DFT results

When CaIn$_{2}$ (P6$_{3}$/mmc) is calculated with phonons alone in r2SCAN, at 300 K, the electron λ$_{mfp}$ (300 K, r2SCAN) is 29.7 nm.

When Li2ZnGe (P63/mmc) is calculated with phonons alone in r2SCAN, at 300 K, the electron λ$_{mfp}$ (300 K, r2SCAN) is 19.0 nm.

When rock-salt scandium monoantimonide (Fm-3m) is calculated with phonons alone in r2SCAN, at 300 K, the electron λ$_{mfp}$ (300 K, r2SCAN) is 30.8 nm.

When Pt2BeSi3 (P-4m2) is calculated with phonons alone in r2SCAN, at 300 K, the electron λ$_{mfp}$ (300 K, r2SCAN) is 5.6 nm.

When Sc2RuPd (Fm-3m) is calculated with phonons alone in r2SCAN, at 300 K, the electron λ$_{mfp}$ (300 K, r2SCAN) is 36.4 nm.

We ran phonons alone in r2SCAN, at 300 K on Li$_{2}$CuP$_{2}$ (I-4m2) and found that its electron λ$_{mfp}$ (300 K, r2SCAN) is 14.8 nm.

We ran phonons alone in r2SCAN, at 300 K on Rh$_{3}$Tl$_{2}$S$_{2}$ (R-3m) and found that its electron λ$_{mfp}$ (300 K, r2SCAN) is 2.5 nm.

We ran phonons alone in r2SCAN, at 300 K on SrNiGe$_{3}$ (I4mm) and found that its electron λ$_{mfp}$ (300 K, r2SCAN) is 8.4 nm.